Calculated properties

PBE run on NiV2 in Fm-3m finished: average DOS within approximately ±0.4 eV of the Fermi level = 1.716 states/eV per atom
PW91 run on W in Im-3m finished: average DOS within approximately ±0.4 eV of the Fermi level = 0.480 states/eV per atom
PBE run on NiAgCu2Al2 in P4mm, No. 99, superlattice with a 1 + 1 repeat finished: average DOS within approximately ±0.4 eV of the Fermi level = 0.321 states/eV per atom
PBEsol run on Pt in I4/mmm finished: average DOS within approximately ±0.4 eV of the Fermi level = 1.066 states/eV per atom
PBE run on Nb2CN in P-6m2, No. 187, superlattice with a 3 + 3 repeat finished: average DOS within approximately ±0.4 eV of the Fermi level = 0.491 states/eV per atom
LDA run on MoWGe2Si2 in P4mm, No. 99, superlattice with a 2 + 2 repeat (remark: doubtful: the k-mesh, or the interpolation on it, may be too coarse) finished: average DOS within approximately ±0.4 eV of the Fermi level = 0.199 states/eV per atom
r2SCAN run on NbTiN2 in P-3m1, No. 164 finished: average DOS within approximately ±0.4 eV of the Fermi level = 0.601 states/eV per atom
PBEsol run on Mn2CuCoGe2 in P-6m2, No. 187 finished: average DOS within approximately ±0.4 eV of the Fermi level = 0.736 states/eV per atom, spin polarisation of the electronic states near the Fermi level = -14.20 %, highest spin magnetic moment among all atomic sites = 2.697 μ_B